According to MN15, rhombohedral CsCrTe2 (R3m, No. 160) (at 2 GPa) has a highest spin moment of any atom of 3.670 μ_B.
At the GGA-PBEsol level, rhombohedral FeTlO3 (R-3, No. 148) (remark: doubtful: it relaxed to a cell whose proportions differ from the given one's by over 8%) shows a highest spin moment of any atom of 1.916 μ_B.
At the r2SCAN+rVV10 level, BaSrScRuO6 (F-43m) (remark: not the ground state) shows a highest spin moment of any atom of 1.742 μ_B.
At the HSE level, monoclinic AgMnTe2 (Cm, No. 8) shows a highest spin moment of any atom of 4.288 μ_B.
According to HSE, tetragonal Pr2S2Te (I4/mmm, No. 139) has a highest spin moment of any atom of 1.898 μ_B.
At the LDA level, orthorhombic NiMnSb2O8 (Cmmm, No. 65) shows a highest spin moment of any atom of 2.603 μ_B.
At the HSE level, GaCoF6 (R-3) (on the lattice of CrCoF6) shows a highest spin moment of any atom of 3.345 μ_B.
According to HSE, orthorhombic La3CeCu2O8 (Amm2, No. 38) (at 6 GPa) has a highest spin moment of any atom of 0.042 μ_B.
According to TASK, SrBiFeSnO6 (R3) (on the lattice of SrBiFeTiO6) has a highest spin moment of any atom of 4.238 μ_B.
According to r²SCAN, monoclinic LiCaFeO3 (C2, No. 5) has a highest spin moment of any atom of 4.024 μ_B.
At the mBEEF level, Cr2OSeBr2 (Pmmn) (at 1 GPa) shows a highest spin moment of any atom of 3.164 μ_B.
At the LDA level, cubic Cr2AuSe4 (Fd-3m, No. 227) (parallel (FM) spin order) shows a highest spin moment of any atom of 2.595 μ_B.
At the r²SCAN level, orthorhombic LuVPO (Pmma, No. 51) (-1% (100) biaxial strain) shows a highest spin moment of any atom of 2.037 μ_B, a strain energy of 2.776 meV per atom and a half-trace of the in-plane stress tensor (compression negative) of -2.666 GPa.
At the HSE level, trigonal Rb2LiCrI6 (P-3m1, No. 164) shows a highest spin moment of any atom of 3.163 μ_B.
At the r²SCAN level, hexagonal caesium manganese bromide (CsMnBr3) (P63/mmc, No. 194) (remark: not the ground state) shows a highest spin moment of any atom of 4.599 μ_B and an orbital part of the moment on the most strongly magnetic element of 0.013 μ_B. As measured, it has an ordered moment of 3.5 μB (CsNiCl3 type, for Mn, 4.5 K).
At the WC level, cubic RbKMnF6 (F-43m, No. 216) (parallel (FM) spin order) shows a highest spin moment of any atom of 2.374 μ_B.